[r²SCAN] Sn3Ca2 (space group #71): density = 4.903 g/cm³, mean distance to the nearest neighbour = 3.112 Å, lattice constant a = 4.430 Å, lattice constant b = 7.013 Å, lattice constant c = 9.512 Å, mean distance from the Sn site to its first shell of neighbours = 2.997 Å